ωB97X-D3(BJ) gives gaseous Ta(GeH3)Cl4 (name: tetrachloro(germyl)tantalum) a θ_max(Cl–Ta–Ge) of 117 °.